DFT results

crystal & space group & case & functional & result & experiment \\
\hline
Mo$_2$CuAl$_5$ & P4/mmm, tetragonal & - & rSCAN & near-Fermi-level density of states (DOS, window half-width ≈ 0.2 eV) 0.103 states/eV per atom & - \\
Ni$_3$PtSi$_8$ & Pm$\bar{3}$m, cubic & - & DFT-LDA & near-Fermi-level density of states (DOS, window half-width ≈ 0.4 eV) 0.279 states/eV per atom; mixing energy relative to NiSi$_2$ and PtSi$_2$ in the Fm$\bar{3}$m structure 20.41 meV atom⁻¹ & - \\
Ti & P6/mmm & -1.5% uniaxial strain along [0001] & PET-MAD-S 1.6 (machine-learned potential) & frequency of the lowest Γ-point optical mode (negative values denote imaginary frequencies) 156.0 1/cm & - \\
La$_4$InAgS$_8$ & F$\bar{4}$3m, cubic & - & DFT (PBEsol) & average volume per atom 27.7 Å3/atom & - \\
Ta$_8$NiSi$_3$ & P422, tetragonal & - & DFT (r2SCAN) & near-Fermi-level density of states (DOS, window half-width ≈ 0.4 eV) 0.597 states/eV per atom & - \\
K2NiF4-type Ca$_2$SiO$_4$ & - & +1.6% uniaxial strain parallel to [110] & DFT (r2SCAN) & frequency of the lowest Γ-point optical mode (negative values denote imaginary frequencies) 189.1 1/cm; mean electronic dielectric constant ε$_∞$ 3.497; orientationally averaged refractive index in the long-wavelength limit 1.870 & unstrained Ca2SiO4 (β (larnite), P21/c): refractive index 1.715 (at 589 nm) \\
Ti$_6$HfSiC$_4$ & P$\bar{6}$m2, hexagonal & constrained to the Ti$_6$AlSiC$_4$ lattice & hybrid DFT (HSE06) & near-Fermi-level density of states (DOS, window half-width ≈ 0.4 eV) 0.301 states/eV per atom & - \\
LaYSc2Sb2 & Imma & - & DFT-LDA & calculated band gap 0.00 eV & - \\